{"formula": "copper cobalt aluminum selenide CuCoAlSe₄", "sg": "P4₁22, tetragonal", "xc": "DFT (r2SCAN)", "free-carrier plasma frequency [eV]": 1.79, "rms band velocity at the Fermi level [×10⁵ m/s]": 2.05, "ρ0λ product [×10⁻¹⁶ Ω m²]": 33.0, "smallest principal plasma frequency [eV]": 1.64, "maximum plasma frequency [eV]": 1.86, "figure of merit ρλ along the optimal transport axis [×10⁻¹⁶ Ω m²]": 31.7}
{"formula": "Mg3Pt7", "sg": "C2/m", "xc": "DFT (r2SCAN)", "free-carrier plasma frequency [eV]": 3.76, "rms band velocity at the Fermi level [×10⁵ m/s]": 3.66, "ρ0λ product [×10⁻¹⁶ Ω m²]": 14.7, "smallest principal plasma frequency [eV]": 3.04, "maximum plasma frequency [eV]": 4.14, "figure of merit ρλ along the optimal transport axis [×10⁻¹⁶ Ω m²]": 12.0}
{"formula": "SrNi10P6", "sg": "Pnma", "xc": "DFT (r2SCAN)", "free-carrier plasma frequency [eV]": 1.56, "rms band velocity at the Fermi level [×10⁵ m/s]": 1.50, "ρ0λ product [×10⁻¹⁶ Ω m²]": 33.4, "smallest principal plasma frequency [eV]": 1.29, "maximum plasma frequency [eV]": 1.87, "figure of merit ρλ along the optimal transport axis [×10⁻¹⁶ Ω m²]": 25.6}
{"formula": "copper gold germanide Cu₂Au₆Ge", "sg": "C2/m, monoclinic", "xc": "DFT (r2SCAN)", "free-carrier plasma frequency [eV]": 5.83, "rms band velocity at the Fermi level [×10⁵ m/s]": 8.44, "ρ0λ product [×10⁻¹⁶ Ω m²]": 13.0, "smallest principal plasma frequency [eV]": 5.38, "maximum plasma frequency [eV]": 6.11, "figure of merit ρλ along the optimal transport axis [×10⁻¹⁶ Ω m²]": 11.9}
{"formula": "intermetallic Pd₁₂Pt₃Zn", "sg": "P4/mmm, tetragonal", "xc": "DFT (r2SCAN)", "free-carrier plasma frequency [eV]": 4.33, "rms band velocity at the Fermi level [×10⁵ m/s]": 2.66, "ρ0λ product [×10⁻¹⁶ Ω m²]": 9.28, "smallest principal plasma frequency [eV]": 3.41, "maximum plasma frequency [eV]": 4.72, "figure of merit ρλ along the optimal transport axis [×10⁻¹⁶ Ω m²]": 7.92}
{"formula": "intermetallic Nb₂Au₃", "sg": "I4/mmm, tetragonal", "xc": "DFT (r2SCAN)", "free-carrier plasma frequency [eV]": 6.27, "rms band velocity at the Fermi level [×10⁵ m/s]": 6.32, "ρ0λ product [×10⁻¹⁶ Ω m²]": 8.43, "smallest principal plasma frequency [eV]": 4.50, "maximum plasma frequency [eV]": 6.98, "figure of merit ρλ along the optimal transport axis [×10⁻¹⁶ Ω m²]": 6.77}
{"formula": "HfTi₃As₂P₂", "sg": "P3m1, trigonal", "xc": "DFT (r2SCAN)", "free-carrier plasma frequency [eV]": 2.49, "rms band velocity at the Fermi level [×10⁵ m/s]": 3.31, "ρ0λ product [×10⁻¹⁶ Ω m²]": 28.9, "smallest principal plasma frequency [eV]": 1.90, "maximum plasma frequency [eV]": 2.74, "figure of merit ρλ along the optimal transport axis [×10⁻¹⁶ Ω m²]": 25.0}
{"formula": "palladium tin antimonide PdSnSb", "sg": "P2₁/c, monoclinic", "xc": "DFT (r2SCAN)", "free-carrier plasma frequency [eV]": 2.60, "rms band velocity at the Fermi level [×10⁵ m/s]": 5.55, "ρ0λ product [×10⁻¹⁶ Ω m²]": 44.0, "smallest principal plasma frequency [eV]": 2.32, "maximum plasma frequency [eV]": 3.03, "figure of merit ρλ along the optimal transport axis [×10⁻¹⁶ Ω m²]": 35.2}
{"formula": "magnesium rhodium palladium silicide Mg₄RhPdSi₂", "sg": "P6̄m2, hexagonal", "xc": "DFT (r2SCAN)", "free-carrier plasma frequency [eV]": 4.97, "rms band velocity at the Fermi level [×10⁵ m/s]": 9.69, "ρ0λ product [×10⁻¹⁶ Ω m²]": 19.7, "smallest principal plasma frequency [eV]": 0.89, "maximum plasma frequency [eV]": 6.05, "figure of merit ρλ along the optimal transport axis [×10⁻¹⁶ Ω m²]": 13.3}
{"formula": "yttrium arsenide Y₂As", "sg": "Pnma, orthorhombic", "xc": "r²SCAN+rVV10", "free-carrier plasma frequency [eV]": 2.21, "rms band velocity at the Fermi level [×10⁵ m/s]": 3.02, "ρ0λ product [×10⁻¹⁶ Ω m²]": 31.1, "smallest principal plasma frequency [eV]": 2.19, "maximum plasma frequency [eV]": 2.23, "figure of merit ρλ along the optimal transport axis [×10⁻¹⁶ Ω m²]": 29.2}
{"formula": "silver palladium rhodium selenide AgPd₂Rh₃Se₈", "sg": "R3m, rhombohedral", "xc": "DFT (r2SCAN)", "free-carrier plasma frequency [eV]": 2.27, "rms band velocity at the Fermi level [×10⁵ m/s]": 2.56, "ρ0λ product [×10⁻¹⁶ Ω m²]": 25.9, "smallest principal plasma frequency [eV]": 2.18, "maximum plasma frequency [eV]": 2.31, "figure of merit ρλ along the optimal transport axis [×10⁻¹⁶ Ω m²]": 24.3}
{"formula": "Ba2Au3In6", "sg": "P-62m", "xc": "DFT (r2SCAN)", "free-carrier plasma frequency [eV]": 3.45, "rms band velocity at the Fermi level [×10⁵ m/s]": 5.26, "ρ0λ product [×10⁻¹⁶ Ω m²]": 24.2, "smallest principal plasma frequency [eV]": 3.00, "maximum plasma frequency [eV]": 4.22, "figure of merit ρλ along the optimal transport axis [×10⁻¹⁶ Ω m²]": 14.9}